Cs2Se4SnZn (I-42m, tetragonal) was studied in HSE06 hybrid DFT, where its arithmetic mean of the Voigt and Reuss shear moduli equals 10.58 GPa, its Hill-averaged Young's modulus equals 26.79 GPa, its C11 equals 31.82 GPa, its C12 equals 9.62 GPa, its C13 equals 5.42 GPa and its C33 equals 77.45 GPa.